With DFT (LDA), we obtain for TiWN (#156) (fixed TiWC cell) a N(E) within ~0.2 eV of EF of 0.438 states/eV per atom and a mean Fermi velocity ⟨vF⟩ of 5.249 10⁵ m/s.
Calculations on Ta3Ag (#221) with DFT-r2SCAN yield a N(E) within ~0.2 eV of EF of 1.117 states/eV per atom, a mean Fermi velocity ⟨vF⟩ of 3.741 10⁵ m/s, a directionally averaged bare plasma frequency of 5.633 eV and a ⟨ρλ⟩ (orientational average) of 7.120 10⁻¹⁶ Ω m².